Q: What does r2SCAN+rVV10 give for a 5-layer stack of MoS2 in AbA BcB AbA BcB CaC stacking (sites lettered from the bottom, anions in capitals) (remark: not checked against measurements)?
A: The mean electrostatic potential at layer 2's atoms minus layer 1's (from the bottom) is -45.8 mV, the electron transfer upward from layer 1 to layer 2 is 1.69 ×10¹² cm⁻², the mean electrostatic potential at layer 3's atoms minus layer 2's (from the bottom) is 54.6 mV, the electron transfer upward from layer 2 to layer 3 is -1.81 ×10¹² cm⁻², the mean electrostatic potential at layer 4's atoms minus layer 3's (from the bottom) is -55.8 mV and the electron transfer upward from layer 3 to layer 4 is 1.79 ×10¹² cm⁻².

Task: estimate the optB86b-vdW result for a 5-layer stack of WSe2 in AbA BaB AcA CaC AcA stacking (sites lettered from the bottom, anions in capitals) (remark: not checked against measurements).
Answer: mean electrostatic potential at layer 2's atoms minus layer 1's (from the bottom) 8.2 mV, mean electrostatic potential at layer 3's atoms minus layer 2's (from the bottom) -49.1 mV, mean electrostatic potential at layer 4's atoms minus layer 3's (from the bottom) -1.0 mV and mean electrostatic potential at layer 5's atoms minus layer 4's (from the bottom) -8.9 mV

Q: What does r2SCAN+rVV10 give for a WS$_{2}$ multilayer with 3 layers ordered AbA, BaB, AbA from bottom to top (sites lettered from the bottom, anions in capitals) (remark: not checked against measurements)?
A: The mean electrostatic potential at layer 2's atoms minus layer 1's (from the bottom) is 6.7 mV, the electron transfer upward from layer 1 to layer 2 is -0.06 ×10¹² cm⁻², the mean electrostatic potential at layer 3's atoms minus layer 2's (from the bottom) is -6.7 mV and the electron transfer upward from layer 2 to layer 3 is 0.06 ×10¹² cm⁻².